Relaxed structures from a DFT study of Hf on Au's site at the 1/2⟨110⟩ edge dislocation in Au (Fm-3m)

They can include metastable forms and reference structures, such as a clean host or a free molecule. Learned potentials proposed many of the starting structures, and made any amorphous part.

The defect in the dipole's cell (Au743Hf), relaxed in PBEsol with the first 504 atoms held:
744
Lattice="45.2454 0 0 0.075 28.1256 2.5003 0 0 10.0012" pbc="T T T"
Au 8.725 1.284 0.74
Au 23.876 1.319 0.722
Au 11.742 1.388 0.701
Au 14.77 1.437 0.68
Au 17.816 1.442 0.676
Au 20.855 1.407 0.688
Au 36.059 7.801 0.727
Au 38.954 7.782 0.73
Au 41.85 7.791 0.73
Au 44.748 7.834 0.726
Au 2.397 7.917 0.72
Au 30.279 7.947 0.721
Au 33.164 7.853 0.723
Au 5.265 8.04 0.729
Au 27.429 8.082 0.746
Au 2.692 1.002 0.824
Au 5.706 1.143 0.784
Au 26.898 1.184 0.766
Au 8.085 8.195 0.786
Au 24.631 8.24 0.828
Au 10.857 8.327 0.906
Au 21.872 8.342 0.965
Au 19.122 8.338 1.106
Au 13.607 8.359 1.054
Au 16.362 8.323 1.15
Au 13.216 3.692 1.431
Au 16.287 3.703 1.404
Au 19.368 3.695 1.414
Au 7.133 3.493 1.539
Au 25.469 3.533 1.517
Au 10.166 3.622 1.484
Au 22.427 3.647 1.46
Au 1.121 3.234 1.616
Au 4.117 3.352 1.584
Au 28.494 3.389 1.567
Au 40.397 10.148 1.553
Au 0.866 10.234 1.57
Au 34.683 10.187 1.561
Au 37.539 10.153 1.553
Au 43.256 10.17 1.56
Au 3.706 10.35 1.588
Au 31.834 10.263 1.575
Au 29.002 10.393 1.602
Au 6.524 10.511 1.628
Au 26.188 10.561 1.65
Au 9.333 10.673 1.691
Au 23.378 10.706 1.72
Au 3.58 17.543 1.659
Au 6.395 17.71 1.705
Au 26.344 17.747 1.695
Au 9.23 17.838 1.727
Au 12.082 17.915 1.736
Au 14.941 17.947 1.742
Au 17.8 17.95 1.741
Au 20.657 17.926 1.733
Au 23.508 17.863 1.718
Au 12.148 10.764 1.77
Au 14.959 10.774 1.836
Au 17.758 10.766 1.849
Au 20.563 10.766 1.799
Au 14.734 5.961 2.128
Au 17.836 5.956 2.11
Au 11.62 5.932 2.216
Au 20.948 5.943 2.174
Au 27.104 5.74 2.337
Au 8.536 5.837 2.303
Au 24.056 5.868 2.272
Au 38.944 5.437 2.425
Au 33.065 5.519 2.405
Au 36.009 5.46 2.419
Au 41.877 5.451 2.424
Au 44.818 5.5 2.414
Au 2.53 5.586 2.391
Au 30.101 5.614 2.378
Au 5.511 5.705 2.356
Au 44.653 12.575 2.41
Au 2.242 12.672 2.435
Au 30.476 12.711 2.441
Au 22.379 27.209 2.439
Au 13.37 27.258 2.431
Au 16.373 27.289 2.425
Au 19.377 27.273 2.427
Au 5.064 12.825 2.466
Au 27.656 12.873 2.475
Au 7.881 12.995 2.504
Au 24.837 13.035 2.514
Au 10.707 13.117 2.546
Au 4.35 26.916 2.527
Au 7.366 27.061 2.485
Au 25.385 27.099 2.469
Au 10.372 27.181 2.451
Au 22.01 13.134 2.558
Au 13.537 13.169 2.586
Au 16.361 13.175 2.608
Au 19.182 13.169 2.596
Au 4.832 20.02 2.564
Au 7.691 20.152 2.58
Au 10.581 20.245 2.574
Au 25.055 20.183 2.568
Au 13.479 20.298 2.568
Au 16.376 20.317 2.565
Au 19.271 20.307 2.564
Au 22.166 20.265 2.566
Au 10.233 1.343 3.22
Au 25.387 1.255 3.243
Au 13.253 1.419 3.188
Au 16.292 1.444 3.176
Au 19.338 1.43 3.18
Au 22.366 1.37 3.203
Au 34.611 7.822 3.225
Au 37.507 7.788 3.229
Au 40.402 7.783 3.231
Au 43.299 7.808 3.229
Au 0.952 7.87 3.223
Au 31.719 7.895 3.221
Au 3.836 7.973 3.221
Au 28.848 8.009 3.228
Au 6.682 8.115 3.25
Au 4.198 1.07 3.305
Au 7.216 1.216 3.263
Au 26.023 8.162 3.279
Au 9.475 8.27 3.34
Au 3.63 15.142 3.306
Au 6.448 15.313 3.343
Au 26.282 15.355 3.34
Au 23.248 8.304 3.393
Au 9.273 15.454 3.371
Au 12.109 15.536 3.394
Au 20.619 15.545 3.396
Au 23.454 15.48 3.37
Au 14.947 15.566 3.411
Au 17.783 15.567 3.412
Au 6.047 22.423 3.434
Au 9.021 22.534 3.402
Au 11.973 22.612 3.381
Au 20.78 22.63 3.375
Au 23.728 22.563 3.391
Au 14.911 22.654 3.371
Au 17.844 22.66 3.369
Au 12.233 8.358 3.48
Au 20.498 8.352 3.541
Au 14.983 8.34 3.616
Au 17.743 8.322 3.647
Au 14.748 3.701 3.913
Au 17.829 3.701 3.905
Au 20.9 3.68 3.934
Au 26.984 3.461 4.044
Au 8.648 3.562 4.013
Au 23.95 3.597 3.988
Au 11.689 3.666 3.956
Au 44.876 3.189 4.128
Au 2.616 3.289 4.102
Au 29.999 3.321 4.088
Au 5.622 3.421 4.063
Au 38.968 10.148 4.053
Au 33.257 10.219 4.068
Au 36.11 10.166 4.057
Au 41.827 10.155 4.056
Au 44.685 10.196 4.064
Au 2.288 10.285 4.078
Au 30.415 10.321 4.086
Au 5.117 10.426 4.105
Au 27.593 10.475 4.123
Au 7.929 10.596 4.157
Au 24.784 10.642 4.183
Au 10.74 10.73 4.23
Au 4.986 17.629 4.186
Au 7.81 17.78 4.218
Au 24.928 17.812 4.209
Au 10.655 17.883 4.233
Au 13.511 17.936 4.24
Au 19.228 17.942 4.238
Au 22.084 17.901 4.227
Au 16.371 17.952 4.243
Au 4.433 24.638 4.248
Au 7.445 24.777 4.207
Au 25.305 24.813 4.193
Au 10.434 24.886 4.177
Au 22.317 24.912 4.167
Au 13.409 24.956 4.161
Au 16.376 24.985 4.156
Au 19.343 24.97 4.157
Au 21.971 10.748 4.261
Au 13.555 10.776 4.307
Au 19.159 10.769 4.331
Au 16.359 10.767 4.351
Au 16.286 5.958 4.608
Au 19.389 5.955 4.633
Au 22.508 5.913 4.725
Au 13.179 5.955 4.667
Au 7.017 5.772 4.833
Au 25.588 5.808 4.809
Au 10.07 5.893 4.764
Au 40.41 5.44 4.926
Au 1.049 5.539 4.904
Au 34.539 5.485 4.914
Au 43.346 5.471 4.921
Au 4.016 5.642 4.875
Au 31.586 5.562 4.893
Au 28.608 5.674 4.86
Au 0.826 12.616 4.923
Au 11.871 27.226 4.939
Au 20.878 27.247 4.931
Au 14.871 27.28 4.927
Au 17.875 27.287 4.926
Au 3.654 12.743 4.95
Au 29.065 12.788 4.957
Au 6.472 12.912 4.985
Au 26.247 12.959 4.994
Au 9.293 13.065 5.025
Au 23.424 13.094 5.036
Au 2.84 26.845 5.049
Au 5.859 26.99 5.006
Au 26.892 27.03 4.989
Au 8.871 27.126 4.967
Au 23.88 27.16 4.952
Au 12.122 13.151 5.067
Au 14.95 13.175 5.101
Au 17.771 13.173 5.106
Au 20.595 13.158 5.079
Au 6.256 20.09 5.077
Au 9.134 20.204 5.078
Au 23.612 20.23 5.068
Au 12.03 20.277 5.071
Au 14.928 20.312 5.066
Au 17.823 20.316 5.064
Au 20.719 20.291 5.065
Au 8.725 1.284 5.741
Au 23.876 1.319 5.722
Au 11.742 1.388 5.702
Au 14.77 1.437 5.68
Au 17.816 1.442 5.676
Au 20.855 1.407 5.689
Au 36.059 7.801 5.728
Au 38.954 7.782 5.73
Au 41.85 7.791 5.731
Au 44.748 7.834 5.727
Au 2.397 7.917 5.721
Au 30.279 7.947 5.722
Au 33.164 7.853 5.723
Au 5.265 8.04 5.729
Au 27.429 8.082 5.746
Au 2.692 1.002 5.825
Au 5.706 1.143 5.785
Au 26.898 1.184 5.767
Au 8.085 8.195 5.787
Au 24.631 8.24 5.829
Au 2.22 15.065 5.786
Au 5.039 15.228 5.826
Au 27.692 15.272 5.823
Au 10.857 8.327 5.907
Au 7.859 15.39 5.858
Au 24.869 15.425 5.856
Au 10.69 15.503 5.884
Au 22.037 15.52 5.884
Au 13.528 15.556 5.904
Au 16.365 15.569 5.914
Au 19.2 15.56 5.907
Au 7.538 22.482 5.917
Au 25.21 22.516 5.904
Au 10.499 22.578 5.89
Au 13.443 22.638 5.875
Au 19.311 22.649 5.871
Au 22.252 22.601 5.881
Au 16.378 22.661 5.87
Au 21.872 8.342 5.966
Au 4.548 22.358 5.955
Au 19.122 8.338 6.106
Au 13.607 8.359 6.054
Au 16.362 8.323 6.15
Au 13.216 3.692 6.431
Au 16.287 3.703 6.404
Au 19.368 3.695 6.415
Au 7.133 3.493 6.54
Au 25.469 3.533 6.517
Au 10.166 3.622 6.485
Au 22.427 3.648 6.46
Au 1.121 3.234 6.617
Au 4.117 3.352 6.585
Au 28.494 3.389 6.568
Au 40.397 10.148 6.554
Au 0.866 10.234 6.57
Au 34.683 10.187 6.562
Au 37.539 10.153 6.554
Au 43.256 10.17 6.56
Au 3.706 10.35 6.589
Au 31.834 10.263 6.576
Au 29.002 10.393 6.602
Au 6.524 10.511 6.628
Au 26.188 10.561 6.65
Au 9.333 10.673 6.692
Au 23.378 10.706 6.721
Au 3.58 17.543 6.66
Au 6.395 17.71 6.705
Au 26.344 17.747 6.696
Au 9.23 17.838 6.727
Au 12.082 17.915 6.737
Au 14.941 17.947 6.742
Au 17.8 17.95 6.742
Au 20.657 17.926 6.733
Au 23.508 17.863 6.719
Au 5.942 24.71 6.727
Au 8.942 24.836 6.69
Au 11.923 24.926 6.667
Au 20.829 24.947 6.661
Au 23.809 24.867 6.678
Au 14.893 24.976 6.658
Au 17.859 24.983 6.656
Au 12.148 10.764 6.77
Au 14.959 10.774 6.837
Au 17.758 10.766 6.85
Au 20.563 10.766 6.8
Au 14.734 5.961 7.129
Au 17.836 5.956 7.11
Au 11.62 5.933 7.217
Au 20.948 5.943 7.175
Au 27.104 5.74 7.338
Au 8.536 5.837 7.304
Au 24.056 5.868 7.272
Au 38.944 5.437 7.426
Au 33.065 5.519 7.405
Au 36.009 5.46 7.42
Au 41.877 5.451 7.425
Au 44.818 5.5 7.414
Au 2.53 5.586 7.392
Au 30.101 5.614 7.378
Au 5.511 5.705 7.356
Au 44.653 12.575 7.411
Au 2.242 12.672 7.436
Au 30.476 12.711 7.442
Au 22.379 27.209 7.44
Au 13.37 27.258 7.432
Au 16.373 27.289 7.426
Au 19.377 27.273 7.427
Au 5.064 12.825 7.467
Au 27.656 12.873 7.475
Au 7.881 12.995 7.505
Au 24.837 13.035 7.515
Au 10.707 13.117 7.547
Au 4.35 26.916 7.527
Au 7.366 27.061 7.486
Au 25.385 27.099 7.47
Au 10.372 27.181 7.452
Au 22.01 13.134 7.559
Au 13.537 13.169 7.587
Au 16.361 13.175 7.608
Au 19.182 13.169 7.597
Au 4.832 20.02 7.564
Au 7.691 20.152 7.581
Au 10.581 20.245 7.575
Au 25.055 20.183 7.569
Au 13.479 20.298 7.568
Au 16.376 20.317 7.565
Au 19.271 20.307 7.565
Au 22.166 20.265 7.567
Au 10.233 1.343 8.22
Au 25.387 1.255 8.244
Au 13.253 1.419 8.188
Au 16.292 1.444 8.177
Au 19.338 1.43 8.18
Au 22.366 1.37 8.203
Au 34.611 7.822 8.226
Au 37.507 7.788 8.23
Au 40.402 7.783 8.231
Au 43.299 7.808 8.229
Au 0.952 7.87 8.224
Au 31.719 7.895 8.221
Au 3.836 7.973 8.222
Au 28.848 8.009 8.229
Au 4.198 1.07 8.306
Au 7.216 1.216 8.263
Au 6.682 8.115 8.25
Au 26.023 8.162 8.279
Au 9.475 8.27 8.34
Au 3.63 15.142 8.307
Au 6.448 15.313 8.344
Au 26.282 15.355 8.34
Au 23.248 8.304 8.393
Au 9.273 15.454 8.372
Au 12.109 15.536 8.395
Au 20.619 15.545 8.397
Au 23.454 15.48 8.37
Au 14.947 15.566 8.411
Au 17.783 15.567 8.413
Au 6.047 22.423 8.435
Au 9.021 22.534 8.402
Au 11.973 22.612 8.381
Au 20.78 22.63 8.375
Au 23.728 22.563 8.391
Au 14.911 22.654 8.372
Au 17.844 22.66 8.37
Au 12.233 8.358 8.481
Au 20.498 8.352 8.541
Au 14.983 8.34 8.616
Au 17.743 8.322 8.647
Au 14.749 3.701 8.913
Au 17.829 3.701 8.905
Au 20.9 3.68 8.934
Au 26.984 3.461 9.044
Au 8.648 3.562 9.013
Au 23.95 3.597 8.989
Au 11.689 3.666 8.957
Au 44.876 3.189 9.128
Au 2.616 3.289 9.102
Au 29.999 3.321 9.088
Au 5.622 3.421 9.064
Au 38.968 10.148 9.053
Au 33.257 10.219 9.068
Au 36.11 10.166 9.057
Au 41.827 10.155 9.056
Au 44.685 10.196 9.065
Au 2.288 10.285 9.078
Au 30.415 10.321 9.087
Au 5.117 10.426 9.106
Au 27.593 10.475 9.123
Au 7.928 10.596 9.157
Au 24.784 10.642 9.183
Au 10.74 10.73 9.23
Au 4.986 17.629 9.186
Au 7.81 17.78 9.219
Au 24.928 17.812 9.209
Au 10.655 17.883 9.233
Au 13.511 17.936 9.24
Au 19.228 17.942 9.238
Au 22.084 17.901 9.227
Au 16.371 17.952 9.243
Au 4.433 24.638 9.249
Au 7.445 24.777 9.207
Au 25.305 24.813 9.193
Au 10.434 24.886 9.177
Au 22.317 24.912 9.168
Au 13.409 24.956 9.161
Au 16.376 24.985 9.156
Au 19.343 24.97 9.158
Au 21.971 10.748 9.261
Au 13.555 10.776 9.308
Au 19.159 10.769 9.332
Au 16.359 10.767 9.352
Au 16.286 5.958 9.609
Au 19.389 5.955 9.633
Au 22.508 5.913 9.726
Au 13.179 5.955 9.667
Au 7.017 5.772 9.833
Au 25.588 5.808 9.81
Au 10.07 5.893 9.765
Au 40.41 5.44 9.926
Au 1.049 5.539 9.905
Au 34.539 5.485 9.914
Au 43.346 5.471 9.921
Au 4.016 5.642 9.875
Au 31.586 5.562 9.893
Au 28.608 5.674 9.86
Au 0.826 12.616 9.923
Au 11.871 27.226 9.94
Au 20.878 27.247 9.932
Au 14.871 27.28 9.928
Au 17.875 27.287 9.926
Au 3.654 12.743 9.951
Au 29.065 12.788 9.958
Au 6.472 12.912 9.985
Au 26.247 12.959 9.995
Au 9.293 13.065 10.026
Au 23.424 13.094 10.037
Au 2.84 26.845 10.049
Au 5.859 26.99 10.006
Au 26.892 27.03 9.989
Au 8.871 27.126 9.967
Au 23.88 27.16 9.953
Au 12.122 13.151 10.068
Au 14.95 13.175 10.101
Au 17.771 13.173 10.107
Au 20.595 13.158 10.08
Au 6.256 20.09 10.078
Au 9.134 20.204 10.079
Au 23.612 20.23 10.069
Au 12.03 20.277 10.071
Au 14.928 20.312 10.066
Au 17.823 20.316 10.065
Au 20.719 20.291 10.066
Au 2.22 15.065 10.787
Au 5.039 15.228 10.826
Au 27.692 15.272 10.824
Au 7.859 15.39 10.859
Au 24.869 15.425 10.856
Au 10.69 15.503 10.884
Au 22.037 15.52 10.884
Au 13.528 15.556 10.905
Au 16.365 15.569 10.915
Au 19.2 15.56 10.907
Au 7.538 22.482 10.917
Au 25.21 22.516 10.904
Au 10.499 22.578 10.89
Au 13.443 22.638 10.875
Au 19.311 22.649 10.872
Au 22.252 22.601 10.882
Au 16.378 22.661 10.87
Au 4.548 22.358 10.956
Au 5.941 24.71 11.727
Au 8.942 24.836 11.691
Au 11.923 24.926 11.668
Au 20.829 24.947 11.661
Au 23.809 24.867 11.679
Au 14.893 24.976 11.658
Au 17.859 24.983 11.656
Au 29.917 1.035 0.811
Au 35.923 0.846 0.866
Au 38.939 0.818 0.871
Au 41.95 0.843 0.873
Au 32.913 0.929 0.852
Au 44.936 0.89 0.855
Au 37.454 3.129 1.633
Au 40.422 3.12 1.639
Au 34.481 3.173 1.628
Au 43.396 3.161 1.637
Au 31.493 3.267 1.608
Au 0.769 17.393 1.59
Au 31.97 17.422 1.585
Au 29.16 17.584 1.653
Au 38.976 19.788 2.125
Au 41.745 19.747 2.204
Au 36.233 19.761 2.211
Au 36.143 12.544 2.391
Au 38.979 12.528 2.381
Au 41.816 12.536 2.388
Au 33.307 12.599 2.413
Au 33.48 19.768 2.352
Au 44.5 19.751 2.354
Au 2.021 19.863 2.491
Au 30.72 19.901 2.482
Au 28.404 26.954 2.511
Au 27.914 20.059 2.554
Au 34.433 26.726 2.608
Au 37.484 26.686 2.625
Au 40.543 26.673 2.628
Au 43.559 26.691 2.603
Au 1.331 26.78 2.57
Au 31.427 26.811 2.559
Au 34.75 14.949 3.222
Au 37.576 14.925 3.193
Au 40.396 14.92 3.19
Au 43.222 14.937 3.22
Au 1.19 0.941 3.341
Au 31.422 0.971 3.335
Au 28.409 1.108 3.289
Au 0.808 15.003 3.265
Au 31.922 15.035 3.264
Au 29.101 15.186 3.305
Au 37.43 0.829 3.36
Au 40.441 0.82 3.372
Au 34.423 0.877 3.36
Au 43.439 0.855 3.367
Au 26.699 22.461 3.42
Au 32.778 22.207 3.53
Au 3.038 22.29 3.479
Au 29.706 22.328 3.471
Au 42.105 22.136 3.626
Au 35.928 22.159 3.649
Au 45.223 22.179 3.555
Au 38.969 22.15 3.684
Au 38.992 17.326 3.944
Au 36.187 17.321 3.981
Au 41.79 17.323 3.971
Au 44.606 17.347 4.046
Au 33.379 17.372 4.049
Au 35.969 3.141 4.135
Au 38.937 3.115 4.14
Au 41.906 3.134 4.14
Au 32.991 3.213 4.121
Au 2.175 17.46 4.127
Au 30.566 17.499 4.121
Au 27.754 17.669 4.177
Au 28.318 24.678 4.234
Au 1.404 24.502 4.3
Au 31.35 24.533 4.289
Au 34.391 24.435 4.351
Au 37.464 24.423 4.416
Au 40.548 24.398 4.389
Au 43.607 24.413 4.35
Au 40.375 19.775 4.647
Au 37.612 19.758 4.663
Au 43.129 19.736 4.777
Au 34.854 19.762 4.776
Au 37.478 5.446 4.922
Au 37.561 12.535 4.883
Au 40.397 12.529 4.883
Au 31.89 12.648 4.927
Au 34.725 12.566 4.901
Au 43.235 12.551 4.898
Au 0.637 19.793 4.93
Au 32.104 19.83 4.924
Au 3.421 19.941 5.035
Au 29.323 19.98 5.028
Au 29.916 26.88 5.037
Au 26.488 20.126 5.065
Au 35.954 26.689 5.115
Au 39.013 26.665 5.124
Au 42.053 26.672 5.116
Au 45.068 26.728 5.09
Au 32.931 26.756 5.085
Au 36.165 14.929 5.709
Au 38.986 14.918 5.69
Au 41.807 14.927 5.701
Au 33.337 14.985 5.743
Au 44.638 14.961 5.741
Au 32.927 0.915 5.849
Au 29.917 1.036 5.812
Au 30.51 15.103 5.785
Au 35.931 0.838 5.864
Au 38.931 0.809 5.869
Au 41.937 0.829 5.871
Au 44.936 0.891 5.856
Au 28.199 22.397 5.944
Au 1.512 22.228 6.014
Au 31.238 22.264 6.001
Au 43.662 22.148 6.098
Au 34.319 22.173 6.109
Au 37.451 22.141 6.185
Au 40.575 22.138 6.174
Au 40.392 17.329 6.448
Au 34.784 17.342 6.51
Au 37.594 17.33 6.453
Au 43.2 17.325 6.505
Au 37.454 3.124 6.636
Au 40.419 3.116 6.639
Au 34.484 3.169 6.628
Au 43.39 3.155 6.636
Au 31.499 3.26 6.606
Au 0.77 17.392 6.589
Au 31.969 17.426 6.586
Au 29.161 17.583 6.652
Au 26.809 24.749 6.712
Au 45.129 24.449 6.828
Au 32.868 24.474 6.824
Au 2.921 24.566 6.774
Au 29.833 24.604 6.762
Au 35.926 24.411 6.88
Au 39.007 24.397 6.895
Au 42.083 24.398 6.874
Au 39 19.777 7.125
Au 36.23 19.75 7.197
Au 41.76 19.747 7.204
Au 36.143 12.543 7.393
Au 38.979 12.526 7.382
Au 41.818 12.532 7.387
Au 33.305 12.597 7.412
Au 33.481 19.777 7.354
Au 44.506 19.75 7.359
Au 2.025 19.861 7.49
Au 30.719 19.9 7.485
Au 28.403 26.955 7.512
Au 27.912 20.058 7.554
Au 34.449 26.711 7.601
Au 37.482 26.669 7.61
Au 40.528 26.66 7.619
Au 43.559 26.691 7.608
Au 1.333 26.78 7.57
Au 31.428 26.811 7.564
Au 34.746 14.947 8.222
Au 37.576 14.922 8.192
Au 40.402 14.912 8.188
Au 43.225 14.936 8.22
Au 1.19 0.941 8.342
Au 31.423 0.969 8.33
Au 28.409 1.108 8.29
Au 0.808 15.002 8.265
Au 31.92 15.037 8.264
Au 29.1 15.184 8.305
Au 37.431 0.824 8.366
Au 40.436 0.816 8.374
Au 34.428 0.872 8.361
Au 43.437 0.854 8.363
Au 26.7 22.461 8.422
Au 3.038 22.289 8.481
Au 29.713 22.329 8.468
Au 32.777 22.205 8.572
Au 45.215 22.18 8.554
Au 35.939 22.147 8.664
Au 38.98 22.141 8.689
Au 42.111 22.131 8.663
Au 38.996 17.313 8.939
Au 36.191 17.318 8.974
Au 41.794 17.318 8.972
Au 44.609 17.345 9.049
Au 33.379 17.372 9.049
Au 35.969 3.142 9.135
Au 38.937 3.116 9.14
Au 41.905 3.132 9.138
Au 32.992 3.211 9.118
Au 2.176 17.46 9.128
Au 30.563 17.496 9.122
Au 27.754 17.67 9.178
Au 28.32 24.678 9.236
Au 34.386 24.43 9.343
Au 1.403 24.502 9.3
Au 31.353 24.533 9.297
Au 37.469 24.398 9.42
Au 40.557 24.395 9.378
Au 43.604 24.414 9.359
Au 37.615 19.77 9.639
Au 40.383 19.755 9.645
Au 34.859 19.744 9.774
Au 43.133 19.731 9.782
Au 37.478 5.449 9.921
Au 37.562 12.534 9.884
Au 40.397 12.528 9.884
Au 43.236 12.547 9.898
Au 31.889 12.644 9.926
Au 34.725 12.566 9.901
Au 0.641 19.794 9.929
Au 32.105 19.821 9.925
Au 3.423 19.941 10.038
Au 29.322 19.981 10.028
Au 29.915 26.88 10.035
Au 26.488 20.126 10.066
Au 35.959 26.681 10.114
Au 39.011 26.659 10.123
Au 42.045 26.669 10.118
Au 45.07 26.729 10.089
Au 32.94 26.752 10.087
Au 36.164 14.931 10.706
Au 38.987 14.92 10.688
Au 41.811 14.919 10.7
Au 33.333 14.979 10.741
Au 44.638 14.961 10.743
Au 30.51 15.103 10.786
Au 28.199 22.397 10.942
Au 1.512 22.229 11.011
Au 31.239 22.263 11.01
Au 34.436 22.169 11.122
Au 43.659 22.15 11.109
Hf 37.458 22.118 11.172
Au 40.472 22.137 11.174
Au 34.783 17.332 11.513
Au 37.591 17.326 11.453
Au 40.391 17.322 11.452
Au 43.197 17.325 11.507
Au 26.807 24.749 11.712
Au 45.13 24.449 11.828
Au 32.885 24.47 11.822
Au 2.921 24.567 11.773
Au 29.832 24.603 11.762
Au 35.958 24.419 11.885
Au 38.976 24.4 11.902
Au 42.063 24.395 11.875
